When the (11-20) surface of MoP [P-6m2] (6.5 Å film) is calculated with GGA-PBE, the DOS near EF (about ±0.2 eV) is 0.790 states/eV per atom.

We ran r²SCAN on a (10-10) film of ZrN (about 8 Å thick) and found that its DOS near EF (about ±0.2 eV) is 0.373 states/eV per atom.

We ran GGA-PBE on a slab cut parallel to the (100) plane of AlCuCo (about 7 Å thick, with tin in place of the outermost aluminum) (remark: doubtful) and found that its DOS near EF (about ±0.2 eV) is 0.875 states/eV per atom, its spin polarization ratio near the Fermi energy is -17.44 % and its maximum site-projected spin moment is 1.309 μB.

We ran GGA-PBE on the (110) surface of TiAl (titanium aluminide) [#47] (film 9.5 angstroms in thickness) and found that its DOS near EF (about ±0.2 eV) is 1.142 states/eV per atom.

We ran GGA-PBE on a FeNi(101̄0) slab [#166] (film 3.6 angstroms in thickness) and found that its DOS near EF (about ±0.2 eV) is 1.213 states/eV per atom, its spin polarization ratio near the Fermi energy is -71.60 % and its maximum site-projected spin moment is 2.888 μB.

When the (10-10) surface of CuBi [P63/mmc] (11.3 Å film) is calculated with GGA-PBEsol, the DOS near EF (about ±0.2 eV) is 0.311 states/eV per atom.

When a slab cut parallel to the (001) plane of VSi₂ (vanadium disilicide) (roughly 10 angstroms thick) is calculated with rVV10, the DOS near EF (about ±0.2 eV) is 0.783 states/eV per atom.

When an ordered Ta₀.₅Nb₀.₅C(101̄0) slab [#166] (film 3.7 angstroms in thickness) is calculated with vdW-DF-cx, the DOS near EF (about ±0.2 eV) is 0.487 states/eV per atom.

We ran r²SCAN on the (110) surface of NiSi₂ (nickel disilicide) [#225] (film 9.5 angstroms in thickness) and found that its DOS near EF (about ±0.2 eV) is 0.287 states/eV per atom.

When a L12 AuPd₃(111) slab [#221] (film 9.1 angstroms in thickness) is calculated with GGA-PBE (remark: doubtful), the DOS near EF (about ±0.2 eV) is 1.479 states/eV per atom.

When a Pb₄Pt(101) slab [#125] (film 8.9 angstroms in thickness) is calculated with r2SCAN+SOC, the DOS near EF (about ±0.2 eV) is 0.485 states/eV per atom.

We ran GGA-PBEsol on a CoTi(110) slab [#221] (film 16.6 angstroms in thickness) (remark: doubtful) and found that its DOS near EF (about ±0.2 eV) is 0.958 states/eV per atom and its maximum site-projected spin moment is 0.690 μB.